DFT results

dissociation of adsorbed HCOOH to adsorbed HCO and OH on the Ru(0001) surface with PF3 preadsorbed at a coverage of 2.9 nm⁻², surface cell area 1.02 nm² | optB88-vdW//rev-vdW-DF2 (remark: not checked against measurements) | energy change of the surface reaction, each species adsorbed on its own -0.33 eV
CF_ad → C_ad + F_ad on the (100) surface of Ir | optB88-vdW//rev-vdW-DF2 (remark: not checked against measurements) | energy change of the surface reaction, each species adsorbed on its own -0.03 eV
reaction Rh(cyclo[CCH2CH2CHCHCH2CH2CH])(Cp)* → Rh(Cp)* + cyclo[CCH2CH2CHCHCH2CH2CH]* on Rh(100) | rev-vdW-DF2 (remark: this method puts whole depositions too far uphill; an adsorbate's ring lies on the surface, and has nearly left its metal) | energy change of the surface reaction, each species adsorbed on its own -0.03 eV